{"formula": "EuGe2-type barium silicide", "case": "(11-20) plane strained biaxially by -1.5%", "xc": "HSE", "density of electronic states g(E) within roughly 0.2 eV on either side of the Fermi level [states/eV per atom]": 0.229, "mean magnitude of the group velocity on the Fermi surface [10⁵ m/s]": 6.751}
{"formula": "ZrTiCo2", "sg": "Fm-3m", "xc": "MS2", "density of electronic states g(E) within roughly 0.2 eV on either side of the Fermi level [states/eV per atom]": 0.629, "mean magnitude of the group velocity on the Fermi surface [10⁵ m/s]": 3.500, "spin polarization near the Fermi level [%]": 55.07, "maximum atom-resolved spin moment [μ_B]": 1.318}
{"formula": "GeSi6C", "sg": "Amm2", "case": "-0.75% strain applied along the [001] axis", "xc": "optB88-vdW", "density of electronic states g(E) within roughly 0.2 eV on either side of the Fermi level [states/eV per atom]": 0.081}
{"formula": "uranium boron carbide", "sg": "Cmcm", "xc": "HSE", "density of electronic states g(E) within roughly 0.2 eV on either side of the Fermi level [states/eV per atom]": 0.578}
{"formula": "SrAu5Zn", "sg": "I-4m2", "case": "at 10 GPa", "xc": "TM", "remark": "doubtful", "density of electronic states g(E) within roughly 0.2 eV on either side of the Fermi level [states/eV per atom]": 0.417}
{"formula": "Mn2Fe2Pd3", "sg": "Imm2", "xc": "r²SCAN", "remark": "doubtful: it relaxed to a cell whose proportions differ from the given one's by over 8%", "density of electronic states g(E) within roughly 0.2 eV on either side of the Fermi level [states/eV per atom]": 0.480, "spin polarization near the Fermi level [%]": -42.75, "maximum atom-resolved spin moment [μ_B]": 3.982}
{"formula": "Cd2WNbN4", "sg": "P-6m2", "case": "under 7.5 GPa pressure", "xc": "r²SCAN", "density of electronic states g(E) within roughly 0.2 eV on either side of the Fermi level [states/eV per atom]": 0.347}
{"formula": "VMo8", "sg": "I4/mmm", "case": "(001) in-plane biaxial strain of +2.4%, no out-of-plane cell relaxation", "xc": "DFT-LDA", "density of electronic states g(E) within roughly 0.2 eV on either side of the Fermi level [states/eV per atom]": 0.578, "energy relative to the unstrained structure [meV atom⁻¹]": 33.50, "average in-plane normal stress (+ tensile, − compressive) [GPa]": 14.34}
{"formula": "NiPd3Ge4", "sg": "Pm", "xc": "DFT-LDA", "density of electronic states g(E) within roughly 0.2 eV on either side of the Fermi level [states/eV per atom]": 0.304}
{"formula": "IrPtNi2Al4", "sg": "I4mm", "case": "+1.5% uniaxial strain along [110]", "xc": "AM05", "density of electronic states g(E) within roughly 0.2 eV on either side of the Fermi level [states/eV per atom]": 0.460}
{"formula": "RuPd4PtSi3", "sg": "Amm2", "xc": "r²SCAN", "density of electronic states g(E) within roughly 0.2 eV on either side of the Fermi level [states/eV per atom]": 0.375, "arithmetic mean of the Voigt and Reuss shear moduli [GPa]": 64.16, "Young's modulus (Voigt–Reuss–Hill average) [GPa]": 173.3, "Poisson's ratio (Voigt–Reuss–Hill average)": 0.350, "longitudinal wave velocity of the polycrystalline aggregate [km/s]": 5.165, "vt (polycrystal) [km/s]": 2.479}
{"formula": "AuHg4", "sg": "I4/mmm", "case": "constrained to the AuAg4 lattice", "xc": "HSE12s", "density of electronic states g(E) within roughly 0.2 eV on either side of the Fermi level [states/eV per atom]": 0.287}
{"formula": "Au4Ni2Li3", "sg": "C2/m", "xc": "r²SCAN", "density of electronic states g(E) within roughly 0.2 eV on either side of the Fermi level [states/eV per atom]": 0.434}
{"formula": "NbCo3Ni2", "sg": "P4/mmm", "xc": "GAM", "density of electronic states g(E) within roughly 0.2 eV on either side of the Fermi level [states/eV per atom]": 1.525, "spin polarization near the Fermi level [%]": -71.70, "maximum atom-resolved spin moment [μ_B]": 1.870}
{"formula": "WGaI6", "sg": "F-43m", "xc": "HSE", "density of electronic states g(E) within roughly 0.2 eV on either side of the Fermi level [states/eV per atom]": 0.842}
{"formula": "SiCAs2", "sg": "Pmn21", "xc": "PBEsol+D3(BJ)", "density of electronic states g(E) within roughly 0.2 eV on either side of the Fermi level [states/eV per atom]": 0.086}
{"formula": "PrNi5", "sg": "P6/mmm", "case": "(0001) plane strained biaxially by +2.4%", "xc": "MGGAC", "remark": "doubtful: the cells may differ in a second way, such as a distortion that only some of them made, so their differences needn't come from the stated change", "density of electronic states g(E) within roughly 0.2 eV on either side of the Fermi level [states/eV per atom]": 0.710}
{"formula": "CdSn2HgSe4", "sg": "P2/m", "xc": "GGA-PBEsol", "density of electronic states g(E) within roughly 0.2 eV on either side of the Fermi level [states/eV per atom]": 0.274}
{"formula": "Hf5Rh", "sg": "C2/m", "case": "constrained to the Ta5Rh lattice", "xc": "r²SCAN", "density of electronic states g(E) within roughly 0.2 eV on either side of the Fermi level [states/eV per atom]": 1.069}
{"formula": "In7Te", "sg": "Fm-3m", "case": "+1.6% [111] uniaxial strain, lateral dimensions fixed", "xc": "HSE12s+SOC", "remark": "doubtful", "density of electronic states g(E) within roughly 0.2 eV on either side of the Fermi level [states/eV per atom]": 0.405}
{"formula": "CaPdSi2Ge", "sg": "I4mm", "case": "constrained to the CaPdGa2Ge lattice", "xc": "optB86b-vdW", "density of electronic states g(E) within roughly 0.2 eV on either side of the Fermi level [states/eV per atom]": 0.223}
{"formula": "HfTa2Te6", "sg": "C2/m", "xc": "DFT-LDA", "density of electronic states g(E) within roughly 0.2 eV on either side of the Fermi level [states/eV per atom]": 0.595}
{"formula": "V2CoAl", "sg": "Immm", "xc": "MS-PBEl", "density of electronic states g(E) within roughly 0.2 eV on either side of the Fermi level [states/eV per atom]": 0.571, "mean magnitude of the group velocity on the Fermi surface [10⁵ m/s]": 2.998}
{"formula": "Co7Cu", "sg": "Fm-3m", "case": "constrained to the Pd7Cu lattice", "xc": "r²SCAN", "density of electronic states g(E) within roughly 0.2 eV on either side of the Fermi level [states/eV per atom]": 0.914, "spin polarization near the Fermi level [%]": -66.08, "maximum atom-resolved spin moment [μ_B]": 2.160}